YScO4 (Cm), -0.5% biaxial strain in the (001) plane; PBEsol (remark: doubtful); effective mass of electrons: 1.10 m0